Simulation summary

DFT-HSE06 predicts that a Ge dangling bond (backed by two Si and one Ge) near the interface of SiO2 on relaxed Si0.5Ge0.5(001) (0.9 Å into the Si0.5Ge0.5 from interface 1, total charge 0, reaction: Ge• + HF → Ge-F + H) (remark: one path at one site in one model; the released atom ends up bonded, not free; the products have a lower arrangement; not checked against measurements) has an activation energy of the reverse reaction of 0.92 eV and an energy of the final state relative to the initial state of 0.41 eV.

HSE06-D3(BJ)//r²SCAN+rVV10 predicts that the reaction SiH3* + H* → SiH2* + H2(g) (elimination from an adsorbed fragment; the group's H leaves with the other site's H) at the two atoms of one dimer (Si-SiH3 and Si-H) on otherwise H-covered Si(001)-2×1 (2.36 nm² cell) (remark: not checked against measurements; the path's product lies well above the lowest) has a reverse barrier from the adsorbed products of 0.08 eV.

r²SCAN+rVV10 gives a threefold-coordinated Ga atom with one dangling bond and three N neighbours, near the interface between SiO₂ and the polar faces of GaN (0.7 Å into the GaN from interface 1, the Ga face, (0001), of GaN against SiO2, total charge 0, reaction: among the atoms of Ga• + HF, a step that breaks Ga-O, Ga-F, Ga-O and O-H and forms Ga-F and H-H) (remark: one path at one site in one model; a more direct path may be much lower; may include a change elsewhere in the stack; more than one step, with one saddle converged; not checked against measurements) an activation energy of the reverse reaction of 0.87 eV.

HISS gives a regular O atom near the interface of amorphous Al2O3 on amorphous In3GaZn2O8 (3.2 Å into the amorphous Al2O3 from interface 2, total charge +1, reaction: O-H → H on another O, sought towards the channel's middle) (remark: one path at one site in one model; the bonds that change differ from those named; the products have a lower arrangement; not checked against measurements) an activation energy of the reverse reaction of 1.05 eV and an energy of the final state relative to the initial state of 0.09 eV.

DFT-HSE06 gives O vacancy in the vicinity of the a-InGa₃Zn₂O₈/a-Al₂O₃ interface (0.8 Å into the amorphous InGa3Zn2O8 from interface 2, total charge +2, reaction: H in the O vacancy + H on a nearby anion → the vacancy + H2) (remark: one path at one site in one model; not checked against measurements) an activation energy of the reverse reaction of 1.20 eV.

r²SCAN+rVV10 predicts that an O vacancy near the interface of amorphous Al2O3 on amorphous InGaZn4O7 (6.7 Å into the amorphous InGaZn4O7 from interface 2, total charge 0, reaction: the O vacancy + H2 → 2 H on its cations) (remark: one path at one site in one model; the products have a lower arrangement; not checked against measurements) has an activation energy of the reverse reaction of 0.86 eV and an energy of the final state relative to the initial state of -0.10 eV.

ωB97M-V//r²SCAN+rVV10 predicts that the etch step PF3(g) → F (on 3 Sr and 1 Ti) + PF2 (on 1 O and 2 Sr) (PF3 breaking its P-F bond) on bare SrO-terminated tetragonal SrTiO₃(001) (surface unit cell of 1.21 nm²) (remark: not checked against measurements; the path starts from an adduct; the saddle covers only a later part of the step; the saddle covers only part of the step; the saddle may be that of another motion) has an Ea,rev of 0.33 eV.

RPBE predicts that a defect-free In–O bond near the amorphous Al₂O₃/bixbyite In₂O₃(001) heterointerface (0.6 Å into the bixbyite In2O3 from interface 2, total charge 0, reaction: In-O + H2 → In-H + H-O) (remark: one path at one site in one model; the end is hardly a minimum; not checked against measurements) has an activation energy of the reverse reaction of 0.00 eV and an energy of the final state relative to the initial state of 1.42 eV.

HSE06-D3(BJ)//r²SCAN+rVV10 gives the reaction Si2Cl6 → SiCl3* + SiCl3* (dissociative adsorption; SiCl3 = trichlorosilyl) on bare β-Si3N4(0001) (1.50 nm² surface cell) (remark: r2SCAN+rVV10 missed its lab check on barriers; other bonds change too) a reverse barrier height of 3.69 eV.

r²SCAN+rVV10 predicts that the etch step *RuCl2 + *Cl → RuCl3(g) (the Ru is an adatom, and takes Cl from the terrace) on Ru(0001) with 6.0×10¹⁴ Cl/cm² on its terrace (surface unit cell of 1.01 nm²) (remark: not checked against measurements; the product is barely a minimum) has a reverse barrier from the adsorbed products of 0.02 eV.

r²SCAN+rVV10 gives the etch step (*Ge)GeF3 + H2O(g) → *GeH + GeF3(OH)(g) (H2O breaking the last Ge-Ge back bond; once the site has reacted with 2 HF) on H-Ge(100) surface (2×1, 1 H on each dimer atom) (1.28 nm² supercell) (remark: this method missed its lab check on barriers; may include the relief of strain in an etched pit) a reverse barrier from the adsorbed products of 1.63 eV.

DFT-r2SCAN gives O vacancy in the vicinity of the a-InGaZnO₄/a-SiO₂ interface (1.3 Å into the amorphous SiO2 from interface 2, total charge +1, reaction: among the atoms of Si-H-Si, a step that breaks In-O, Zn-O, Zn-O, O-Si and Si-H and forms In-O, Zn-O, Si-Si and O-H) (remark: one path at one site in one model; a more direct path may be much lower; the products have a lower arrangement; not checked against measurements) an activation energy of the reverse reaction of 1.64 eV.

HSE06-D3(BJ)//r²SCAN+rVV10 gives the ligand transfer F* + Hacac → acac* + HF, which hands acac to a top Al atom (originally bonded to 4 F and 2 O) on amorphous form of AlOF (surface unit cell of 1.39 nm²) (remark: r2SCAN+rVV10 missed its lab check on barriers; a higher saddle may lie on the way; a lower path may exist; one site of one small amorphous model; other bonds change too; the barrier may be largely the molecule's release from another site; the starting site has a lower form) a reverse barrier from the adsorbed products of 0.14 eV.

RPBE gives a Si dangling bond (backed by three Si, a centre of the Pb family) near the interface of SiO₂/Si(110) interface (0.9 Å into the Si from interface 1, total charge 0, reaction: Si• + NH3 → Si-NH2 + H) (remark: one path at one site in one model; the released atom ends up bonded, not free; an end point may not be fully relaxed; more than one step, with one saddle converged; not checked against measurements) an activation energy of the reverse reaction of 0.44 eV.

HSE06-D3(BJ)//r²SCAN+rVV10 predicts that the etch step COF2(g) → COF (on 1 Ga and 1 N) + F (on 1 Ga) (COF2 breaking its C-F bond) on (101̄0) face of GaN with no preadsorbed species (0.99 nm² supercell) (remark: not checked against measurements; a barrierless path may exist; the path starts from an adduct; the saddle covers only a later part of the step; the saddle covers only part of the step) has an activation energy of the reverse reaction of 2.01 eV.

DFT-HSE06 gives a Si dangling bond (backed by two C and one N) near the interface of nitrided SiO2 on 4H-SiC(11-20) (0.6 Å into the 4H-SiC from interface 1, total charge 0, reaction: Si-H + HF → Si-F + H2) (remark: one path at one site in one model; an end point may not be fully relaxed; the products have a lower arrangement; not checked against measurements) an activation energy of the reverse reaction of 1.82 eV and an energy of the final state relative to the initial state of -0.53 eV.

HISS gives O vacancy in the vicinity of the a-SiO₂/a-HfO₂ interface (2.0 Å into the amorphous HfO2 from interface 1, total charge 0, reaction: among the atoms of the O vacancy + H2, a step that breaks Hf-H, Hf-O, Hf-H, Hf-O, Hf-O and Hf-H and forms Hf-O, Hf-H, Hf-O, Hf-O, Hf-O, Hf-O, Hf-H, Hf-H and O-Si) (remark: one path at one site in one model; a more direct path may be much lower; may include a change elsewhere in the stack; not checked against measurements) an activation energy of the reverse reaction of 0.53 eV.

r²SCAN+rVV10 gives the etch step PF3(g) → F (on 2 Zn) + PF2 (on 1 O and 1 Zn) (PF3 breaking its P-F bond) on bare wurtzite ZnO(10-10) (1.34 nm² cell) (remark: not checked against measurements; the path starts from an adduct; the saddle covers only a later part of the step; the saddle covers only part of the step) an activation energy of the reverse reaction of 0.05 eV.

HISS predicts that an O vacancy near the interface of amorphous Al2O3 on β-Ga2O3(-201) (1.1 Å into the amorphous Al2O3 from interface 1, total charge +2, reaction: H in the O vacancy + H on a nearby anion → the vacancy + H2) (remark: one path at one site in one model; the products have a lower arrangement; not checked against measurements) has an activation energy of the reverse reaction of 0.26 eV.

HSE06-D3(BJ)//r²SCAN+rVV10 gives the reaction H* + H* → H2(g) (recombinative desorption) at facing atoms of two dimer rows (Si-H and Ge-H) on (001)-(2×1) surface of Si, clean away from the reaction site (surface cell area 2.36 nm²) (remark: r2SCAN+rVV10 missed its lab check on barriers; a bare dimer is flat rather than buckled in some state; a spin crossing wasn't calculated; a state with two lone dangling bonds may have a lower, spin-polarized form; its electronic state is in doubt) a reverse barrier from the adsorbed products of 0.46 eV.

rev-vdW-DF2//r²SCAN+rVV10 predicts that the etch step *TiBr + HBr(g) → *TiBr-Br + H (on 1 O) (HBr splitting its H-Br bond; once the site has reacted with 1 HBr) on pristine rutile TiO₂(110) (surface unit cell of 1.15 nm²) (remark: not checked against measurements; a barrierless path may exist; a higher saddle may lie on the way; a lower path may exist; other bonds change too; sensitive to the slab's thickness; the product isn't quite the equation's; the saddle covers only a later part of the step; the saddle covers only part of the step) has an Ea,rev of 0.28 eV.

DFT-r2SCAN predicts that a regular Hf-O bond near the interface of HfO2 on Si(001) (1.7 Å into the amorphous HfO2 from interface 1, the upper (001) face of Si against HfO2, total charge 0, reaction: among the atoms of Hf-O + H2, a step that breaks Si-O and H-H and forms Si-H, O-Hf and O-H) (remark: one path at one site in one model; a more direct path may be much lower; an end point may not be fully relaxed; more than one step, with one saddle converged; not checked against measurements) has an activation energy of the reverse reaction of 0.98 eV.

DFT-HSE06 gives O vacancy in the vicinity of the a-InGaZnO₄/a-Al₂O₃ interface (6.6 Å into the amorphous InGaZnO4 from interface 2, total charge +2, reaction: H in the O vacancy + H on a nearby anion → the vacancy + H2) (remark: one path at one site in one model; not checked against measurements) an activation energy of the reverse reaction of 0.68 eV.

HSE06-D3(BJ)//r²SCAN+rVV10 gives the etch step (*NH)(*O)SiF2 + HCl(g) → (*O)SiClF2···*NH2 (HCl adding across the Si-N back bond; once the site has reacted with 1 HF) on amorphous Si2N2O with 1.7 NH2, 3.4 OH and 3.4 NH per nm² (at the Si that starts bonded to F at 1.58, F at 1.60, O at 1.62 and N at 1.68 Å, 1.18 nm² cell) (remark: r2SCAN+rVV10 missed its lab check on barriers; a higher saddle may lie on the way; a lower path may exist; its edge-sharing tetrahedra may be unusually reactive; one patch of a glass that a learned potential made; one site of one small amorphous model; other bonds change too; the saddle covers only a later part of the step; the saddle covers only part of the step; the surface is metastable, as it has a lower form) an activation energy of the reverse reaction of 0.20 eV.

r²SCAN+rVV10 gives the reaction O-H* + O-Zr(NMe2)3* → (O)2Zr(NMe2)2* + HNMe2 (later ligand exchange; following O-H* + Zr(NMe2)4 → O-Zr(NMe2)3* + HNMe2; the grafted Zr is bonded to one O and one OH of the surface) on amorphous InGaZnO₄ with 6.9×10¹⁴ OH/cm² (surface cell area 1.16 nm²) (remark: this method missed its lab check on barriers; a lower path may exist; may be largely strain; one patch of a glass that a learned potential made; other bonds change too; the saddle may be that of another motion) a reverse barrier from the adsorbed products of 0.72 eV and an overall barrier height, largest energy difference between any state and a later, higher one, counting desorption of 0.85 eV.

r²SCAN+rVV10 gives a •N≡Si2Ga center near the Si₃N₄ interface with polar GaN surfaces (1.3 Å into the amorphous Si3N4 from interface 1, the Ga face, (0001), of GaN against Si3N4, total charge 0, reaction: N-H + H′2 → N-H′ + HH′) (remark: one path at one site in one model; an end point may not be fully relaxed; more than one step, with one saddle converged; the path dips below its end; not checked against measurements) an activation energy of the reverse reaction of 1.17 eV.

DFT-HSE06 predicts that O vacancy in the vicinity of the a-In₃GaZn₂O₈/a-HfO₂ interface (5.1 Å into the amorphous HfO2 from interface 1, total charge +2, reaction: H in the O vacancy + H on a nearby anion → the vacancy + H2) (remark: one path at one site in one model; not checked against measurements) has an activation energy of the reverse reaction of 0.55 eV.

DFT-r2SCAN gives ordinary Ge–Ge bond in the vicinity of the Ge(001)/GeO₂ interface (1.1 Å into the Ge from interface 1, total charge +1, reaction: Ge-H-Ge → Ge-Ge + H on a nearby anion) (remark: one path at one site in one model; more than one step, with one saddle converged; the products have a lower arrangement; not checked against measurements) an activation energy of the reverse reaction of 1.36 eV.

HSE06-D3(BJ)//r²SCAN+rVV10 predicts that the reaction O-Mg(C5H5)* + NH3 → O-Mg(NH2)* + CpH (co-reactant's ligand exchange; following O-H* + MgCp2 → O-Mg(C5H5)* + CpH; the grafted Mg is bonded to one O and one OH of the surface) on OH-terminated α-cristobalite SiO₂(101), 4.9 single SiOH/nm² (surface cell area 1.63 nm²) (remark: r2SCAN+rVV10 missed its lab check on barriers; other bonds change too) has a reverse barrier from the adsorbed products of 1.48 eV.

r²SCAN+rVV10 predicts that the etch step *HfBr + HBr(g) → *HfBr-Br + H (on 1 O) (HBr splitting its H-Br bond; once the site has reacted with 1 HBr) on unmodified (1̄11) face of monoclinic-phase HfO₂ (surface unit cell of 1.31 nm²) (remark: not checked against measurements; the product isn't quite the equation's; the saddle may be that of another motion) has an activation energy of the reverse reaction, measured from an intermediate of 0.70 eV.

r²SCAN+rVV10 predicts that the etch step (*C)3Si(OH) + H2O(g) → (*C)2Si(OH)2 + *CH (H2O breaking the Si-C back bond) on 4H-SiC(0001), with one OH on each top Si atom (0.98 nm² cell) (remark: this method missed its lab check on barriers; a higher saddle may lie on the way; on the hexagonally stacked one of this polytype's two terraces; the saddle covers only a later part of the step; the saddle covers only part of the step) has an activation energy of the reverse reaction of 1.15 eV.

RPBE//r²SCAN+rVV10 gives the etch step SF4(g) → F (on 1 Mg) + SF3 (on 2 Mg and 1 O) (SF4 breaking its S-F bond) on (100) face of MgO with no preadsorbed species (1.41 nm² supercell) (remark: not checked against measurements; a barrierless path may exist; the path starts from an adduct; the saddle covers only a later part of the step; the saddle covers only part of the step) an activation energy of the reverse reaction of 0.24 eV.